DFT results

formula; symmetry; theory; remark; energy relative to the composition-weighted average of TaMo2 and TaNb2 in their P4/mmm forms [meV/atom]
TaNbMo; I4/mmm; vdW-DF2; doubtful: it includes the strain energy of another functional's geometry; 10.15